{"compound": "bare (100) face of TiN", "system": "reaction Mo(cht)(CO)3 → C10H7MoO3* + H* (by C-H scission, on the surface's metal atoms; Mo(cht)(CO)3 = tricarbonyl(cycloheptatriene)molybdenum) at a full inhibitor layer of 3-hexyne (bound by hexyne → C6H9* + ½ H2; 2.8 per nm²), less one molecule per cell,, in-plane cell area 1.78 nm²", "method": "rev-vdW-DF2//r2SCAN+rVV10", "remark": "not checked against measurements; from a constrained structure, not a true saddle; its electronic state is in doubt; other bonds change too", "energy barrier with respect to the adsorbed state [eV]": 1.52}
{"compound": "methylated amorphous SiO2 (a model of SiOCH), with 2.8 Si-CH3 and 1.4 OH per nm², carrying the product of O-H* + CoCp2 → O-Co(C5H5)* + CpH", "system": "reaction Co(C5H5)* + H2 → CoH(C5H5)* + H* (with that H on an atom that held the fragment), 1.45 nm² cell", "method": "optB88-vdW//r2SCAN+rVV10", "remark": "not checked against measurements; a spin crossing wasn't calculated; one patch of a glass that a learned potential made; the precursor's own reaction is doubtful; the slab may have a lower form", "energy barrier with respect to the adsorbed state [eV]": 0.85, "transition-state energy referenced to the reactants at infinite separation [eV]": 0.21}
{"compound": "amorphous Al2O3 film surface with an areal OH density of 7.2/nm²", "system": "reaction C6H12BO3* + H* → C6H13BO3 at a full inhibitor layer of pinacolborane (bound by HBpin + H* → BC6H12O2* + H2; 2.7 per nm²), in-plane cell area 1.11 nm²", "method": "r2SCAN+rVV10", "remark": "this method missed its lab check on layers' densities and losses; one patch of a glass that a learned potential made; the slab has a lower form", "activation energy barrier [eV]": 0.71, "reaction energy ΔE, products in the adsorbed state [eV]": 0.58, "reaction energy after desorption of the gaseous product [eV]": 1.52, "desorption energy E_des of the gas-phase product [eV]": 0.94}
{"compound": "bare tungsten(110)", "system": "reaction CHO2* + H2 → HCOOH + H* at a full inhibitor layer of HCOOH (bound by HCOOH → CHO2* + ½ H2; 7.4 per nm²), in-plane cell area 1.48 nm²", "method": "optB88-vdW//r2SCAN+rVV10", "remark": "r2SCAN+rVV10 missed its lab check on layers' densities and losses; a higher saddle may lie on the way", "energy barrier with respect to the adsorbed state [eV]": 1.04, "transition-state energy referenced to the reactants at infinite separation [eV]": 0.92}